According to r2SCAN+rVV10, Cr1 Ge1 Te6 (space group C2/m) has a Cr 3d PDOS at EF (states/eV/Cr atom) of 0.21, a Ge 4s PDOS at EF (states/eV/Ge atom) of 0.10, a Ge 4p PDOS at EF (states/eV/Ge atom) of 0.074, a Te 5s PDOS at EF (states/eV/Te atom) of 0.008 and a Te 5p PDOS at EF (states/eV/Te atom) of 0.34.